First-principles data

Calculations on atomic boron adsorbed on the (111) surface of cubic copper (space group Fm-3m) (unreconstructed, with the A step (close-packed, with a square microfacet), on the vicinal (557) surface with terraces 12.4 Å wide, one B per 7.6 Å of step, with B in the terrace's middle, in an hcp hollow, bonded to 3 Cu of the terrace) with DFT (PBEsol) yield a vertical distance above the unrelaxed terrace plane of 1.12 Å and a shortest B-Cu interatomic distance of 1.91 Å.